According to r2SCAN, Ga2Al2NP3 [P3m1] has a lattice constant a of 3.676 Å and a lattice constant c of 12.15 Å.

According to rev-vdW-DF2, the Va_C⁰ defect (site 1 of 2) in C3N [Cmmm] (supercell size: 32 atoms, chemical potential limit: C-rich) (remark: doubtful: it includes the strain energy of another functional's geometry) has a defect formation energy of 7.90 eV.

According to BEEF-vdW, the (0001) surface of Ru3Co2Ni2 [R-3m] (14.3 Å film) has a net moment of 0.26 μB per atom.

At the LDA level, ordered Zn0.2Cd0.8S [I-4] shows a mean electron mass of 0.11 electron masses.

According to r2SCAN, Ta substituting for Al (site 2 of 2) in SrAl4O7 [C2/c] (1 in 8) has a substitution energy of 4.30 eV.

According to N12, the Hg_Al defect in TiNb2Ru4Al [R-3m] (substitution level 1/4) has a substitution energy of 2.42 eV.

According to r2SCAN, a neutral Sr vacancy in Sr2NiTeO6 [I4/m] (30-atom cell) (remark: not the ground state; doubtful: the moment doesn't fit the electron count, so bands are partly filled on this k-mesh) has a net spin moment of the cell of 7.867 μB and a largest spin moment on one atom of 1.846 μB.

At the PBE0 level, a neutral Ga vacancy (site 3 of 4) in InGa4Al2As7 [R3m] (42-atom cell) (remark: doubtful: the run may have ended in a false, metastable or unconverged electronic or spin state) shows a computed widest gap near the Fermi level of 0.331 eV, a computed gap between filled and empty levels of 0.000 eV, a net spin moment of the cell of 0.000 μB and a largest spin moment on one atom of 0.196 μB.